DFT results

Formula; Symmetry; Functional; Absorption of a small sphere in water (400 to 700 nm) [μm²/μm³]; Absorption of a small sphere in water (700 to 1350 nm) [μm²/μm³]
CaSnB; P-6m2; r²SCAN; 10; 12
AgPb₂Cl₆; P4₂/mnm; r²SCAN+rVV10; 4.2; 12
CaPt₂Si₃; C2/m; r²SCAN; 16; 4.5
V₂CrNi₉; P4/mmm; r²SCAN; 8.2; 2.7
gamma-Ag₅Zn₈; -; r²SCAN; 9.0; 2.3
AlSnS₂; R-3m; r²SCAN; 29; 10
SrPd₄AlSn₂; R-3m; r²SCAN; 32; 4.3
Mn₄InGaC₂; P-6m2; r²SCAN; 12; 3.7
Y₂Ni₃AuSi₄; P-4m2; r²SCAN; 17; 7.6
CaMgAu₄Sn₂; R-3m; r²SCAN; 16; 3.4
MoInSn; Fddd; r²SCAN; 11; 4.9
LaMgGa₃; Cmcm; r²SCAN; 13; 5.7
Sc3Sb2Te; Immm; r²SCAN+rVV10; 12; 7.5
LaYAl₂; Amm2; r²SCAN; 19; 6.4
Y8CSe4S3; R-3m; r²SCAN; 33; 8.3
Ba2AuGa7; P-4m2; r²SCAN; 14; 5.7
Sc2RuZn; Fm-3m; r²SCAN; 16; 8.2
TiAu₂Zn₂; Cmcm; r²SCAN; 14; 5.3
Nb6GaC4; Cmcm; r²SCAN; 13; 4.7
BaMg₄Zn₉; I4/mcm; r²SCAN; 10; 3.3
Ti2NbAl; Cmcm; r²SCAN; 12; 4.9
Zr₈Sn₄CN₃; P-3m1; r²SCAN; 15; 6.4
Mg₆Rh₅Pd; Cmmm; r²SCAN; 24; 6.4
Ta₂RuPd₆; C2/m; r²SCAN; 10; 3.8
Y₂MgRh₄Si₃; P-4m2; r²SCAN; 19; 5.6
PtCu₂; I4₁/amd; r²SCAN; 17; 3.5
TbIr₄B₄; P4₂/n; r²SCAN; 11; 4.9
Ba₂Pt₂In; Immm; r²SCAN; 21; 7.2
CeNiRu₂B₂; Cmmm; r²SCAN; 11; 3.4
RuPtAg; P4/nmm; r²SCAN; 9.7; 2.4
Pt₃Ga₄; C2/m; r²SCAN; 15; 6.3
YbPdH₃; Pm-3m; r²SCAN; 32; 16